formula  system  functional  remark  result
F at the Σ3 (112)[1-10] symmetric tilt grain boundary in fcc Cu  substituting for Cu, 6.39 solute atoms per nm²  r2SCAN + Landauer transport  this method missed its lab check on pure metals' clean boundaries; the solute changed the boundary's structure; may not be converged  added area-specific resistance vs. the undoped boundary 0.855 fΩ m²; specific resistance 0.960 fΩ m²; 1 − T̄ (T̄ = mean electron transmission probability) 52.0 %; Landauer conductance divided by cross-sectional area 0.5417 ×10¹⁵ S/m²
N-doped Σ5 (310)[001] symmetric tilt grain boundary in bcc W  interstitial site, solute coverage 1.26 atoms/nm²  LAK + Landauer transport  the same calculation in r2SCAN missed its lab check on pure metals' clean boundaries; may not be converged  added area-specific resistance vs. the undoped boundary 0.13 fΩ m²; specific resistance 1.42 fΩ m²; 1 − T̄ (T̄ = mean electron transmission probability) 52.0 %; Landauer conductance divided by cross-sectional area 0.3669 ×10¹⁵ S/m²
Ru substituting for Cu at the (112)[1-10] symmetric tilt grain boundary in θ-CuAl2  1.21 solute atoms per nm²  r2SCAN + Landauer transport  this method missed its lab check on pure metals' clean boundaries; may include another fault beside the boundary; a lower structure may exist; may not be converged  added area-specific resistance vs. the undoped boundary 0.136 fΩ m²; specific resistance 0.724 fΩ m²; 1 − T̄ (T̄ = mean electron transmission probability) 41.9 %; Landauer conductance divided by cross-sectional area 0.5781 ×10¹⁵ S/m²
fcc Ir Σ27 (1 -4 1)/(-11 -4 5) asymmetric grain boundary (θ = 35.4°) with interstitial C  MLIP stability rank 134/148 (rank 1 most stable), solute coverage 1.06 atoms/nm²  LAK + Landauer transport  the same calculation in r2SCAN missed its lab check on pure metals' clean boundaries  added area-specific resistance vs. the undoped boundary 0.007 fΩ m²; specific resistance 0.656 fΩ m²; mean probability of electron backscattering into the (1 -4 1) grain for incidence from that grain 57.2 %; mean probability of electron backscattering into the (-11 -4 5) grain for incidence from that grain 56.4 %; Landauer conductance divided by cross-sectional area 0.8655 ×10¹⁵ S/m²
interstitial N at the asymmetric 52.2° grain boundary (3 -4 0)/(2 -11 10) (Σ75) in bcc Mo  site ranked 104 of 147 from the most stable by a learned potential, 0.67 solute atoms per nm²  LAK + Landauer transport  the same calculation in r2SCAN missed its lab check on pure metals' clean boundaries  added area-specific resistance vs. the undoped boundary 0.079 fΩ m²; specific resistance 1.08 fΩ m²; mean probability of electron backscattering into the (3 -4 0) grain for incidence from that grain 55.4 %; mean probability of electron backscattering into the (2 -11 10) grain for incidence from that grain 54.7 %; Landauer conductance divided by cross-sectional area 0.5109 ×10¹⁵ S/m²
Mg at the Σ3(111)[1-10] coherent twin boundary in fcc Al  dopant on Al site, 2.89 dopant atoms/nm²  PBEsol + Landauer transport  the same calculation in r2SCAN missed its lab check on pure metals' clean boundaries; the solute hardly binds there; the solute's site lies off the boundary plane; may not be converged  added area-specific resistance vs. the undoped boundary 0.018 fΩ m²; specific resistance 0.149 fΩ m²; 1 − T̄ (T̄ = mean electron transmission probability) 18.0 %; Landauer conductance divided by cross-sectional area 1.207 ×10¹⁵ S/m²
Ag on the Al site at the Σ5 (310)[001] symmetric tilt grain boundary of L1_2 Al3Sc  solute coverage 1.89 atoms/nm²  LAK + Landauer transport  the same calculation in r2SCAN missed its lab check on pure metals' clean boundaries; may not be converged  added area-specific resistance vs. the undoped boundary 0.18 fΩ m²; specific resistance 1.99 fΩ m²; 1 − T̄ (T̄ = mean electron transmission probability) 53.4 %; Landauer conductance divided by cross-sectional area 0.2686 ×10¹⁵ S/m²
Mn substituting for Al at the Σ5 (210)[001] symmetric tilt grain boundary in CsCl-type NiAl  5.45 solute atoms per nm²  PBEsol + Landauer transport  the same calculation in r2SCAN missed its lab check on pure metals' clean boundaries; what a magnetic solute adds depends strongly on the functional; may not be converged  added area-specific resistance vs. the undoped boundary 0.246 fΩ m²; specific resistance 1.03 fΩ m²; 1 − T̄ (T̄ = mean electron transmission probability) 51.3 %; Landauer conductance divided by cross-sectional area 0.4982 ×10¹⁵ S/m²